Computed values

crystal & symmetry & system & functional & maximum change in position of a host atom [Å] \\
\hline
CuAu-ordered AlGaN2 & P-4m2 & neutral N interstitial, 32-atom cell & GGA-PBEsol & 0.782 \\
SiC & P3m1 & neutral O interstitial, 40-atom cell & r²SCAN & 0.461 \\
GeS & No. 160 & neutral hydrogen interstitial defect, 32 atoms/cell & GGA-PBEsol & 0.581 \\
ordered InGa₀.₅Al₀.₅O₃ & #187 & neutral native Ga interstitial (Gaᵢ), 30-atom supercell & GGA-PBE & 1.076 \\
SnGeSeTe & No. 160 & neutral hydrogen interstitial defect, 28 atoms/cell & GGA-PBEsol & 0.293 \\
Ta$_2$LuYO$_8$ & No. 3 & neutral lithium interstitial defect, 24 atoms/cell & GGA-PBE & 0.237 \\
PbSe & No. 139 & neutral lithium interstitial defect, 32-atom simulation cell, +1% equibiaxial strain parallel to (001) & GGA-PBEsol & 0.330 \\
Cd2TiSnO6 & R3 & neutral H interstitial, 40-atom cell & r²SCAN & 0.352 \\
Mg$_2$CaAs$_2$ & No. 164 & neutral hydrogen interstitial defect, 30 atoms/cell & GGA-PBE & 0.104 \\
NaIn2 & P6/mmm & neutral B interstitial, 36-atom cell & GGA-PBE & 0.249 \\
AlIn$_2$ScN$_4$ & No. 65 & neutral nitrogen self-interstitial, 32 atoms/cell & GGA-PBEsol & 0.488 \\
Cd$_3$Pd & No. 221 & neutral palladium self-interstitial, 32 atoms/cell & GGA-PBEsol & 1.180 \\
Ge$_2$BiSb$_3$Te$_8$ & No. 6 & neutral germanium self-interstitial, 28 atoms/cell & GGA-PBEsol & 0.514 \\
2H-WS$_2$ & - & neutral sulfur self-interstitial, 24 atoms/cell & rev-vdW-DF2 & 1.002 \\
Ti$_2$SrBaO$_6$ & No. 160 & neutral barium self-interstitial, 30 atoms/cell & GGA-PBE & 1.417 \\
In2GeSiO7 & Cm & neutral H interstitial, 33-atom cell & GGA-PBE & 0.907 \\
Fe2Co3Ni3 & P-4m2 & neutral H interstitial, 32-atom cell & LDA & 0.060 \\
monoclinic Ag$_2$CO$_3$ & - & neutral silver self-interstitial, 36 atoms/cell & GGA-PBEsol & 1.015 \\
SnCs$_2$I$_6$ & No. 225 & neutral tin self-interstitial, 36 atoms/cell & GGA-PBE & 0.658 \\
Ge$_{11}$Si$_3$ & No. 1 & neutral silicon self-interstitial, 42 atoms/cell & GGA-PBEsol & 0.234 \\
Na$_3$BN$_2$ & No. 14 & neutral boron self-interstitial, 24 atoms/cell & GGA-PBE & 1.091 \\
alpha-AlLiO$_2$ & No. 166 & neutral lithium self-interstitial, 52 atoms/cell & GGA-PBEsol & 0.438 \\
NbZrCN & No. 123 & neutral oxygen interstitial defect, 32 atoms/cell & r²SCAN & 0.297 \\
Ga2AlP3 & P3m1 & neutral Cu interstitial, 24-atom cell & GGA-PBEsol & 0.089 \\
lautite (CuAsS) & Pnma & neutral As interstitial, 24-atom cell & GGA-PBEsol & 1.606 \\
GaAl3N4 & P-43m & neutral H interstitial, 32-atom cell & LDA & 0.209 \\
NaBr & R-3m & neutral Na interstitial, under +1.5% of biaxial strain in the (111) plane, 32-atom cell & GGA-PBE & 0.519 \\
δ3-MoN & - & neutral nitrogen self-interstitial, 32 atoms/cell & GGA-PBE & 0.356 \\
SnSi$_6$Ge$_7$ & No. 8 & neutral lithium interstitial defect, 42 atoms/cell & GGA-PBE & 0.109 \\
Mo$_3$WSe$_4$Te$_4$ & No. 156 & neutral tungsten self-interstitial, 36 atoms/cell & rVV10 & 1.467 \\
WCaBa$_2$O$_6$ & No. 87 & neutral oxygen monovacancy (4-fold site), 30 atoms/cell & LDA & 0.269 \\
GaAl$_2$BNP$_3$ & No. 38 & neutral gallium monovacancy, 32 atoms/cell & GGA-PBEsol & 0.518 \\